Calculations on In5Ir3La2 in Cmc21 with r2SCAN yield a Fermi-level DOS including spin-orbit effects of 0.53 per eV per atom.
With r2SCAN+rVV10, we obtain for C3H4EuN4O3 in P21/c an effective density of states for holes at T = 300 K of 2.8e+21 cm⁻³ and a valence-band separation Ev1 − Ev2 within the VBM spin channel of 0.00 eV.
With r2SCAN, we obtain for Al9CuSc2 in P4/mmm a distance between nearest aluminum atoms of 2.73 Å, a nearest-neighbour bond length d(Cu–Al) of 2.73 Å and a nearest-neighbour bond length d(Sc–Al) of 2.85 Å.
With r2SCAN, we obtain for CrMgNO in P4/mmm a shear modulus μ of 155 GPa, a modulus of elasticity of 371 GPa, a transverse contraction ratio of 0.19, a D_calc of 4.78 g/cm^3, a bulk modulus (K) of 201 GPa and a universal anisotropy index A^U of 0.24.